First-principles data

When manganese aluminum germanide (Pnma, orthorhombic) is calculated with DFT (r2SCAN), the F_vib(50 K) is 36 meV per atom, the F_vib(100 K) is 33 meV per atom, the F_vib(200 K) is 18 meV per atom, the F_vib(298 K) is -8 meV per atom, the F_vib(600 K) is -130 meV per atom and the F_vib(1000 K) is -350 meV per atom.
When Ba2HfO6Sn (Fm-3m, cubic) is calculated with DFT (r2SCAN), the F_vib(50 K) is 54 meV per atom, the F_vib(100 K) is 52 meV per atom, the F_vib(200 K) is 40 meV per atom, the F_vib(298 K) is 19 meV per atom, the F_vib(600 K) is -84 meV per atom and the F_vib(1000 K) is -276 meV per atom.
When BaCaPb (Pnma, orthorhombic) is calculated with DFT (r2SCAN), the F_vib(50 K) is 15 meV per atom, the F_vib(100 K) is 6 meV per atom, the F_vib(200 K) is -27 meV per atom, the F_vib(298 K) is -73 meV per atom, the F_vib(600 K) is -256 meV per atom and the F_vib(1000 K) is -559 meV per atom.
We ran DFT (r2SCAN) on HfO8Zr3 (I-42m, tetragonal) and found that its F_vib(50 K) is 68 meV per atom, its F_vib(100 K) is 66 meV per atom, its F_vib(200 K) is 57 meV per atom, its F_vib(298 K) is 41 meV per atom, its F_vib(600 K) is -44 meV per atom and its F_vib(1000 K) is -212 meV per atom.
We ran DFT (r2SCAN) on NaO6RuSr3 (R-3c, rhombohedral) and found that its F_vib(50 K) is 55 meV per atom, its F_vib(100 K) is 53 meV per atom, its F_vib(200 K) is 42 meV per atom, its F_vib(298 K) is 23 meV per atom, its F_vib(600 K) is -74 meV per atom and its F_vib(1000 K) is -260 meV per atom.
When Cu3Al (Pmmn) is calculated with DFT (r2SCAN), the F_vib(50 K) is 35 meV per atom, the F_vib(100 K) is 33 meV per atom, the F_vib(200 K) is 17 meV per atom, the F_vib(298 K) is -9 meV per atom, the F_vib(600 K) is -130 meV per atom and the F_vib(1000 K) is -351 meV per atom.
We ran r2SCAN+U on Ba4Mn3O12Ti (R-3m, rhombohedral) and found that its F_vib(50 K) is 62 meV per atom, its F_vib(100 K) is 60 meV per atom, its F_vib(200 K) is 50 meV per atom, its F_vib(298 K) is 32 meV per atom, its F_vib(600 K) is -58 meV per atom and its F_vib(1000 K) is -235 meV per atom.
When BeSe2Zn (Pmn21, orthorhombic) is calculated with DFT (r2SCAN), the F_vib(50 K) is 42 meV per atom, the F_vib(100 K) is 39 meV per atom, the F_vib(200 K) is 24 meV per atom, the F_vib(298 K) is -2 meV per atom, the F_vib(600 K) is -120 meV per atom and the F_vib(1000 K) is -335 meV per atom.
We ran DFT (r2SCAN) on Ba2O6RuSr (I4/m, tetragonal) and found that its F_vib(50 K) is 50 meV per atom, its F_vib(100 K) is 46 meV per atom, its F_vib(200 K) is 31 meV per atom, its F_vib(298 K) is 7 meV per atom, its F_vib(600 K) is -107 meV per atom and its F_vib(1000 K) is -314 meV per atom.
We ran DFT (r2SCAN) on diiron silicide (P-3m1, trigonal) and found that its F_vib(50 K) is 52 meV per atom, its F_vib(100 K) is 51 meV per atom, its F_vib(200 K) is 43 meV per atom, its F_vib(298 K) is 26 meV per atom, its F_vib(600 K) is -65 meV per atom and its F_vib(1000 K) is -245 meV per atom.
When ScCoB4 (Pbam) is calculated with DFT (r2SCAN), the F_vib(50 K) is 95 meV per atom, the F_vib(100 K) is 94 meV per atom, the F_vib(200 K) is 90 meV per atom, the F_vib(298 K) is 81 meV per atom, the F_vib(600 K) is 22 meV per atom and the F_vib(1000 K) is -108 meV per atom.
We ran DFT (r2SCAN) on BaCl2·H2O (Pnma, orthorhombic) and found that its F_vib(50 K) is 122 meV per atom, its F_vib(100 K) is 119 meV per atom, its F_vib(200 K) is 102 meV per atom, its F_vib(298 K) is 77 meV per atom, its F_vib(600 K) is -36 meV per atom and its F_vib(1000 K) is -234 meV per atom.